First-principles data

Calculations on the reaction Si-CH3 + H2S → Si-SH + CH4 of one molecule with one Si-CH3 bond in OSG (SiCOH) with one methyl group per Si atom (modeled as Si22C22O33H66) (after reaction at one Si–C bond (1.84 Å) chosen for its low-lying transition state, where the attacked Si had 3 O and 1 C neighbors and the leaving C had 3 H and 1 Si, at 111°, 111° and 112° to the bond) with r2SCAN+rVV10 (remark: the glass is a bond-switching model) yield a Si···S separation of the attacked centre and the guest molecule's S of 2.12 Å.